diamond cubic Si in Fd-3m, Co on Si's site, charge -1, spin 1, about Cs symmetry, nucleus: Si with 4 Si at 2.34 to 2.36 Å, 5.93 Å from the atom with the most spin
functional: PBEsol on HSE06 geometries
Voronoi spin population of the atom: 0.023 electrons